First-principles data

## gaseous IrH3⁺, doublet, cation of: iridium trihydride
ωB97X-D3(BJ) results
charge on the Ir atom from Hirshfeld population analysis (HPA): 0.72 e
net charge on each H atom from Hirshfeld population analysis: 0.09 e
unpaired spin population on iridium from Hirshfeld analysis: 0.99
Hirshfeld spin population on each H atom: 0.00

## clean (001) surface of C54-type TiSi2, bis(cyclopentadienyl)dihydridomolybdenum adsorbed, A = 1.57 nm² per cell
transition-state theory on rev-vdW-DF2//r2SCAN+rVV10 results
remark: not checked against measurements; the adsorbed molecule has a nearly broken bond; the slab has a lower form
Arrhenius activation energy for molecular desorption (250 °C): 2.04 eV
decadic logarithm of the molecular desorption rate constant in s⁻¹ at 150 °C: -6.2
decadic logarithm of the molecular desorption rate constant in s⁻¹ at 250 °C: -1.6
decadic logarithm of the molecular desorption rate constant in s⁻¹ at 350 °C: 1.6
decadic logarithm of the molecular desorption rate constant in s⁻¹ at 450 °C: 3.8